Formula & Functional & Remark & Reaction barrier measured from the adsorbed reactant [eV] \\
\hline
the reaction cyclo[CCHCH2CHCCHCH2CH]* → cyclo[CCCH2CHCCHCH2CH]* + H* on Pt(111) & optB88-vdW//rev-vdW-DF2 & the same calculation in rev-vdW-DF2 missed its lab check & 1.13 \\